First-principles data

Crystal; Space group; Case; Theory; Remark; Result
a-TiO2 (4.1 OH/nm²); -; reaction O-H* + Ru(C6H6)(chd) → O-Ru(chd)(C6H6·H)* (Ru(C6H6)(chd) = (benzene)(1,3-cyclohexadiene)ruthenium), A = 1.46 nm² per cell; r2SCAN+rVV10; "not checked against measurements; one patch of a glass that a learned potential made"; reaction energy (from the separated reactants to the adsorbed products, with the surface annealed) -0.97 eV
Al(N(CH3)2)3I* → Al(N(CH3)2)3* + I* on the Al-terminated γ-TiAl(110) surface; -; -; rev-vdW-DF2; -; "Al-I distance in the transition state (breaking bond) 3.45 Å; magnitude of the transition state's imaginary frequency (rigid slab) 45 cm-1; net Bader charge on the adsorbate in the transition state -1.17 e; zero-point correction to the forward barrier -0.04 eV"
niobium (Nb); Im-3m; self-supporting film (orientation (100), thickness 2.99 nm), thickness of 18 atomic planes; r2SCAN; -; "relaxed interlayer spacing (layers 1 and 2 from the top) 1.449 Å; relaxed interlayer spacing (layers 2 and 3 from the top) 1.652 Å; relaxed interlayer spacing (layers 3 and 4 from the top) 1.712 Å"
hydroxylated m-HfO2(-111) with terminal and bridging OH coverages of 2.3 and 2.3 nm⁻²; -; "Hf atom (in ClHHfO; bonded to O and Cl, and to 2 O of the surface) of the adsorbed product of the step (O)2HfCl2* + H2O → (O)2HfCl(OH)* + HCl (earlier: HfCl4 binds at O-H and loses Cl as HCl, then the grafted group loses Cl as HCl to another O-H), 0.76 nm⁻² coverage"; PBEsol ΔSCF on r2SCAN+rVV10 geometries; "its lab check passed, but had no case like this; its calibration, in a metal, may not carry over; the product may have lower forms; less sure for a transition metal in a compound"; core-level Hf 4f7/2 binding energy (from the vacuum level of the adsorbate-free surface, calibrated to one measured line) 21.41 eV
cubic diamond (carbon); -; zinc interstitial defect (Zn_i), q = -1, spin S = 1/2; r2SCAN; -; "distance from Zn to C (the nearest C) 1.76 Å; stretching force constant between Zn and C (the nearest C) 27.3 eV/Å²; distance from Zn to C (the 2nd nearest C) 1.76 Å; stretching force constant between Zn and C (the 2nd nearest C) 22.5 eV/Å²; distance from Zn to C (the 3rd nearest C) 1.79 Å; stretching force constant between Zn and C (the 3rd nearest C) 23.6 eV/Å²"
initially clean amorphous Al2O3 with 7.2 O atoms per nm² each replaced by 2 F; -; surface area of 1.11 nm² per cell; r2SCAN+rVV10; "a rebuilt layer, which a real surface needn't reach; from a provisional projection; one patch of a glass that a learned potential made; the slab may be too thin"; "mean F-Al ICOHP (added F bonded to 2 Al) -5.11 eV; mean F-Al bond order ICOBI (added F bonded to 2 Al) 0.37"
calcium–iron neutral-atom pair in isolation; -; lowest-energy electronic solution found, vs. two non-interacting atoms; scalar-relativistic Hartree-Fock; not checked against measurements; "interaction energy (1.8 Å apart) 6.331 eV; interaction energy (2 Å apart) 4.309 eV; interaction energy (2.2 Å apart) 2.847 eV"
the gas-phase reaction CuEt → CuH + C2H4; -; -; transition-state theory on CCSD(T)//PBE0-D3(BJ); not checked against measurements; "log10 of the high-pressure rate constant in s⁻¹ (200 °C) -5.5; log10 of the high-pressure rate constant in s⁻¹ (300 °C) -2.3; log10 of the high-pressure rate constant in s⁻¹ (400 °C) 0.0"
bare TiN(100); -; "reaction [C4H10N]* + MoCl5 → Cl* + [C4H10N]MoCl4 at a full inhibitor layer of butylamine (bound by BuNH2 → C4H10N* + ½ H2; 5.6 per nm²), 1.78 nm² cell, gas at 10 Pa"; transition-state theory on rev-vdW-DF2//r2SCAN+rVV10; "not checked against measurements; from a constrained structure, not a true saddle; in the adsorbed product the ligand only bridges to the surface; the top may be a constrained point on the way into the layer; with estimated vibrations"; log10 of the reverse rate constant in s⁻¹ (400 °C) 6.0
B out-diffusion at the Si-terminated tetragonal MoSi2(112) surface; -; initial state: most stable subsurface site down to 2.15 Å, final state: most stable surface site, 1.2 B atoms nm⁻²; r2SCAN+rVV10 on rescaled rev-vdW-DF2 geometries; not checked against measurements; overall barrier (without zero-point energy) 0.98 eV
silicon-terminated MnP-type RhSi(001) with an atomically flat, uncontaminated surface; -; cut leaving the top layer 0.93 Å over a (Rh) layer, smallest surface repeat unit; r2SCAN; not checked against measurements; fraction of electrons reflected into another band 0.07
clean W(110); -; "reaction OMe* + H* → MeOH (ligand's removal by adsorbed hydrogen; following MeOH → OMe* + H*), A = 1.13 nm² per surface cell"; r2SCAN+rVV10; not checked against measurements; "reaction energy (to the separated products) 2.69 eV; reaction energy (to the adsorbed products, before desorption) 1.76 eV; desorption energy of the gaseous product 0.93 eV"